{"compound": "H/Si0.5Ge0.5(100)-p(2×2) (buckled dimers) at 4.9 H nm⁻², from the clean surface", "system": "lateral cell area of 1.23 nm²", "method": "r2SCAN+rVV10", "remark": "from a provisional projection; one random arrangement of the alloy", "ICOHP before modification, averaged over the intact back bonds to the Ge and Si neighbors of surface Si that goes on to bind 1 added H [eV]": -5.57, "mean ICOHP of the retained back-bonds between surface Si bound to 1 newly introduced H and its Ge and Si neighbours, following modification [eV]": -5.31}